First-principles data

r²SCAN gives HfGaSn (space group Cmcm, No. 63) an average QTAIM charge of Hf of 1.32 e, an average QTAIM charge of Ga of -0.87 e and an average QTAIM charge of Sn of -0.45 e.
r²SCAN+rVV10 gives BaMnSe3 (space group P21/m) a Ba 5p PDOS per atom integrated over occupied states of 6.0, a Ba 5p-band center vs. EF (occupied states) of -13.03 eV, a Mn 3d PDOS per atom integrated over occupied states of 5.4, a Mn 3d-band center vs. EF (occupied states) of -3.17 eV, a Se 4p PDOS per atom integrated over occupied states of 4.8 and a Se 4p-band center vs. EF (occupied states) of -2.57 eV.
r²SCAN gives CsCuH2 (space group R-3m) an absolute value of the nuclear quadrupole coupling constant of copper of 23.6 MHz and a Cu NQR frequency ν_NQR (highest line) of 12.0 MHz.
r²SCAN gives BaReO4 (space group I41/a) an average QTAIM charge of Ba of 1.69 e, an average QTAIM charge of Re of 2.66 e and an average QTAIM charge of O of -1.09 e.